Simulation summary

Within DFT (PBEsol), a 2D form of hafnium disulfide in P6$_3$/mmc (4 layers) is found to have a valence band maximum below the vacuum level of 6.48 eV.
Within DFT-LDA, the (010) PZT 50/50 surface in Amm2 (12.0 Å film) is found to have a valence band maximum below the vacuum level of 5.79 eV.
A thin film exposing the (100) face of As1 Ga2 In1 P2 (about 8 Å thick (on the ordered crystal's own axes)) was studied in PBE+D3, where its valence band maximum below the vacuum level equals 5.15 eV.
The (0001) surface plane of low quartz (silica) (5.5 Å film) was studied in HSE06@PBE, where its valence band maximum below the vacuum level equals 9.61 eV. Measurements on SiO2 (amorphous) find an ionisation energy of 9.4 eV.
The (010) surface of GeSi2N4 in P21/m (4.4 Å film) was studied in HSE06@PBE, where its valence band maximum below the vacuum level equals 6.77 eV.
Within PBE+D3(BJ), a sheet of 2H-SnS2 in P-3m1 (2 layers) is found to have a valence band maximum below the vacuum level of 6.74 eV. As measured, SnS2 (P-3m1) has an ionisation energy of 6.44 eV (single crystal, 300 K, slight surface contamination, possible band bending, XPS).
A thin film exposing the (0001) face of magnesium titanate (about 9 Å thick) was studied in DFT (PBE), where its valence band maximum below the vacuum level equals 5.89 eV.
Within DFT (PBE), the (010) Ba2 Bi2 O2 Se3 surface in C2/m (8.3 Å film) is found to have a valence band maximum below the vacuum level of 4.21 eV.
Within DFT (PBE), the (10-10) surface of RbMnBr3 in P63/mmc (6.6 Å film) is found to have a valence band maximum below the vacuum level of 4.66 eV.
Within HSE03, a thin film exposing the (11$\bar{2}$0) face of InAlP$_2$ (indium aluminum phosphide) (about 8 Å thick ({110} on the underlying cubic axes), with As for the outermost P) is found to have a valence band maximum below the vacuum level of 5.71 eV.
the (11$\bar{2}$0) Al1 Ba1 H1 Si1 surface in P3m1 (10.8 Å film) was studied in DFT (PBE), where its valence band maximum below the vacuum level equals 3.71 eV.
the (10$\bar{1}$0) 2H-indium arsenide surface (3.8 Å film) was studied in DFT-LDA, where its valence band maximum below the vacuum level equals 5.31 eV. Experimentally, InAs (F-43m) has an ionisation energy of 5.3 eV (photoemission threshold).
A sheet of Bi2Sb2Te3Se3 was studied in DFT (PBE), where its valence band maximum below the vacuum level equals 5.32 eV.
A 2D form of In2 S1 Se1 in Cm (1 layer) was studied in optB88-vdW, where its valence band maximum below the vacuum level equals 6.32 eV.
Within DFT (PBE), the (10-10) surface of In6AsP2Sb3 in P31m (13.4 Å film) is found to have a valence band maximum below the vacuum level of 4.68 eV.
the (100) sodium orthovanadate surface in I$\bar{4}$2m (12.5 Å film) was studied in DFT (PBE), where its valence band maximum below the vacuum level equals 5.34 eV.